DFT results

[r2SCAN] Hf3CuBe5 [P-62m]: E_f = -0.2 eV/atom
[r2SCAN] TcAl [Pm-3m], spin polarization neglected: E_f = -0.3 eV/atom
[r2SCAN] Cs3Ti5O11 [P2_1/m]: E_f = -3.0 eV/atom
[r2SCAN] Ru3Be [R-3m]: E_f = 0.1 eV/atom